r2SCAN gives interstitial C in zinc-blende GaAs (F-43m) (charge 0, Cs but nearly C2v symmetry, local vibrational mode: the highest of 2, mainly a stretch of As-C) (remark: the ground state's spin is unsure) a fractional contribution of the defect's carbon atom to the kinetic energy of the mode of 0.89, a fraction of the mode's kinetic energy on one As atom 1.84 Å from the defect C atom of 0.10 and a tilt of the defect C atom's oscillation direction away from ⟨100⟩ of 10 °.
r2SCAN predicts that C on O's site in HfO2 (Pca21) (charge +1, at a 4-fold site of O, C1 symmetry, local vibrational mode: the only one, mainly a stretch of O-C) has a fractional contribution of the defect's carbon atom to the kinetic energy of the mode of 0.63 and a fraction of the mode's kinetic energy on one O atom 1.46 Å from the defect C atom of 0.35.
r2SCAN gives the P–Sc complex (P_Si–Sc_Si) in 4H-SiC (4H polytype, charge 0, C1 symmetry, local vibrational mode: the only one, mostly of atoms other than the defect's P, in a phonon gap) a squared amplitude of the normalized mass-weighted eigenvector on a C atom 1.74 Å from the defect P of 0.56, a fractional contribution to the mode kinetic energy from a C atom in the neighbourhood of the defect of 0.09, a fractional contribution to the mode kinetic energy from a Sc atom in the neighbourhood of the defect of 0.06, a squared amplitude of the normalized mass-weighted eigenvector on a C atom 1.84 Å from the defect P of 0.04 and a squared amplitude of the normalized mass-weighted eigenvector on a C atom 1.81 Å from the defect P of 0.04.
r2SCAN gives B on Ga's site next to interstitial F in wurtzite GaN (P63mc) (charge -1, C3v symmetry, local vibrational mode: the 4th highest of 7, mostly of atoms other than the defect's F and B) (remark: may lie within the host's longitudinal optical band) a mode kinetic energy fraction on the 3rd-largest contributor of 3 nearby N atoms of 0.06 and a fractional contribution of the defect's fluorine atom to the kinetic energy of the mode of 0.04.